monoclinic ZrO2 (space group P21/c), Hg on Zr's site, charge -1, spin 1/2, about C1 symmetry, nucleus: O with 2 Zr at 2.01 to 2.10 Å and 1 Hg at 2.12 Å, 2.69 Å from the atom with the most spin by HSE06 (remark: this charge is never the stable one) => principal ¹⁷O hyperfine value (smallest in size) -18.4 MHz, principal ¹⁷O hyperfine value (middle in size) -19.3 MHz, principal ¹⁷O hyperfine value (largest in size) -117 MHz, core-polarization part of the isotropic ¹⁷O hyperfine coupling 27.9 MHz
monoclinic gallium oxide, defect pair of a C atom occupying an O lattice site and a Sn atom occupying a Ga lattice site, charge 0, spin 1/2, on the Ga site with 6 O at a mean 2.00 Å and the O site with 3 Ga at a mean 1.87 Å, about Cs symmetry, nucleus: O with 3 Ga at 1.86 to 1.95 Å, 2.99 Å from the atom with the most spin, mean of 2 alike by HSE06 (remark: this charge is never the stable one) => principal ¹⁷O hyperfine value (smallest in size) -3.73 MHz, principal ¹⁷O hyperfine value (middle in size) -3.89 MHz, principal ¹⁷O hyperfine value (largest in size) -11.0 MHz, core-polarization part of the isotropic ¹⁷O hyperfine coupling 1.66 MHz
alpha-alumina (space group R$\bar{3}$c), defect pair of a Ge atom occupying an Al lattice site and a La atom occupying an Al lattice site, charge 0, spin 1/2, about C1 symmetry, nucleus: O with 2 Al at 1.81 to 1.94 Å, 1 Ge at 1.98 Å and 1 La at 2.15 Å, 1.98 Å from the atom with the most spin by HSE06 (remark: this charge is never the stable one) => principal ¹⁷O hyperfine value (smallest in size) -27.7 MHz, principal ¹⁷O hyperfine value (middle in size) -27.8 MHz, principal ¹⁷O hyperfine value (largest in size) -60.0 MHz, core-polarization part of the isotropic ¹⁷O hyperfine coupling 8.19 MHz
alpha-quartz SiO2 (space group P3221), Hf on Si's site next to Sn on Si's site, charge -1, spin 1/2, about C1 symmetry, nucleus: O with 1 Si at 1.59 Å and 1 Sn at 1.99 Å, 1.99 Å from the atom with the most spin by HSE06 (remark: a lower, rearranged state exists) => principal ¹⁷O hyperfine value (smallest in size) -40.6 MHz, principal ¹⁷O hyperfine value (middle in size) -40.9 MHz, principal ¹⁷O hyperfine value (largest in size) -69.4 MHz, core-polarization part of the isotropic ¹⁷O hyperfine coupling 6.93 MHz